First-principles data

1. MgGaAs (C2): hybrid DFT (HSE06) calculated bandgap 0.56 eV
2. Ti₄RuPd (P4/mmm), (101) surface plane, film 8.7 angstroms in thickness: DFT-PBEsol DOS near EF (about ±0.2 eV) 0.955 states/eV per atom
3. Ta2CN (P-6m2): DFT (r2SCAN) volume 11.1 Å3/atom
4. Li₄ZnN₂ (R3̄m), neutral lithium-on-zinc antisite, supercell of 28 atoms: PBEsol+D3(BJ) (remark: doubtful) total spin moment per cell 0.428 μB, maximum spin magnetic moment on a single atom 0.091 μB
5. Ni3AgAl4 (P4/mmm), neutral Al-on-Ag antisite, 32-atom cell, from the pure elements: DFT (r2SCAN) E_f 0.50 eV
6. ScGeBiTe4 (R3m), sheet, 1 layer: r²SCAN+rVV10 (remark: doubtful) conduction band minimum below the vacuum level 4.98 eV
7. Ag₃Cu₄ (I4/mmm), (100) surface plane, film 7.1 angstroms in thickness: HSE12s DOS near EF (about ±0.2 eV) 0.243 states/eV per atom
8. KAs₂ (C2/m), barium substitutional on potassium, 1/12 substitution: DFT-PBEsol substitutional energy -0.44 eV
9. Cr₃CN (Cmcm), (110) surface plane, film 5.3 angstroms in thickness: hybrid DFT (HSE06) calculated bandgap 0.00 eV
10. RuAl2 (Fddd), Tc substituting for Ru, 1 in 8: hybrid DFT (HSE06) (remark: doubtful: it includes the strain energy of another functional's geometry) substitutional energy 1.19 eV
11. WAlO₄ (Cmmm), antimony substitutional on tungsten, 1/4 substitution: DFT (r2SCAN) (remark: doubtful: two programs disagree under PBEsol) substitutional energy 2.09 eV
12. Y₅Pt₄ (C2/m): PET-OMAD-S (machine-learned potential) volume 23.4 Å3/atom
13. Ga₄TeS₃ (Cm), two-dimensional crystal, 1-layer slab: PET-OMAD-S+D3(BJ) (machine-learned potential) heat of formation -0.49 eV atom⁻¹
14. ZrGe₂O₆ (P3̄1m): DFT-PBEsol (remark: without LO-TO splitting) ω_max(Γ) 744 cm-1
15. hexagonal LiO (P6₃/mmc), bismuth substitutional on lithium (site 2 of 2), 1/16 substitution: PBEsol+SOC (remark: doubtful: the moment doesn't fit the electron count, so bands are partly filled on this k-mesh) total spin moment per cell 0.911 μB, maximum spin magnetic moment on a single atom 0.427 μB, largest absolute orbital contribution to an atom's magnetic moment 0.017 μB
16. FeZn₂ (I4/mmm), (110) surface plane, film 7.3 angstroms in thickness: PBEsol+DMFT max. long-lived d moment (PM state) 2.221 μB, maximum instantaneous local moment of a d shell 2.488 μB
17. BeZn₃S₄ (I4̄2m), (100) surface plane, film 7.8 angstroms in thickness: hybrid DFT (HSE06) calculated direct band gap 2.189 eV
18. Mg₃Au₂In (Pmc2₁), lead substitutional on indium, 1/4 substitution: r²SCAN+SOC (remark: doubtful: it includes the strain energy of another functional's geometry) substitutional energy 0.49 eV
19. Zr₂Co₂Au (P4/mbm), (101) surface plane, film 10.3 angstroms in thickness: hybrid DFT (HSE06) electron work function 3.55 eV
20. SrMg₆Ge₂ (P4/mmm): hybrid DFT (HSE06) DOS near EF (about ±0.4 eV) 0.280 states/eV per atom
21. TaNbFe₂B₂ (Amm2), carbon substitutional on boron (site 1 of 2), 1/10 substitution: DFT (r2SCAN) DOS near EF (about ±0.4 eV) 0.341 states/eV per atom, spin polarisation of the electronic states near the Fermi level -13.84 %, total spin moment per cell 21.57 μB, maximum spin magnetic moment on a single atom 2.619 μB
22. Sn₆GeSi₅ (Pm), antimony substitutional on tin (site 3 of 6), 1/12 substitution: SCAN (remark: doubtful: it includes the strain energy of another functional's geometry) substitutional energy 0.46 eV
23. TaW₃Se₆Te₂ (Pmm2): rVV10 DOS near EF (about ±0.4 eV) 0.290 states/eV per atom, GH 29.10 GPa, Hill-averaged Young's modulus 72.46 GPa, Poisson's ratio (Hill) 0.245
24. Ba₃Sn₂ (P4₃2₁2), (100) surface plane, film 9.8 angstroms in thickness: DFT (r2SCAN) surface energy 0.60 J/m2